Simulation summary

| Crystal | Symmetry | Case | Method | Remark | Result |
|---|---|---|---|---|---|
| GaAl₃P₃Sb | Amm2, no. 38 | - | MACE-MPA-0 (machine-learned potential) | - | Voigt–Reuss–Hill shear modulus 37.55 GPa; polycrystalline Young's modulus (Hill) 97.17 GPa; highest Gamma-point phonon wavenumber of the calculated cell 407.2 cm^-1; ν (Hill average) 0.294; HV (empirical estimate) 5.670 GPa; polycrystalline longitudinal sound velocity 6.208 km/s |
| TaMo₆ | R-3m, no. 166 | +2% equibiaxial strain in (0001) | r2SCAN+SOC | - | volume 16 Å3/atom |
| NaAsTe₂ | R-3m, no. 166 | - | mBEEF | - | average electron effective mass 0.13 m0 |
| CrB-type vanadium monoboride | - | uniaxially strained by -0.8% along [010] | DFT-PBEsol | without LO-TO splitting | ω_max(Γ) 799 cm^-1 |